Simulation summary

Formula, Symmetry, Functional, Saturation magnetisation μ_0M_s [T], Spin polarization at the Fermi level [%]
Tl2Pb2OsO6, C2/m, r²SCAN, 0.12, 100
orthorhombic Cr2Ru5Ir intermetallic, "Amm2, No. 38", r²SCAN, 0.18, 10